First-principles data

| Compound | Symmetry | Functional | Lattice parameter a [Å] | c-axis length [Å] | ρ_calc [g/cm³] | Average nearest-neighbor distance ⟨dNN⟩ [Å] |
|---|---|---|---|---|---|---|
| CrIr2Zn | P4/mmm | PBEsol | 2.718 | 7.124 | 15.83 | 2.589 |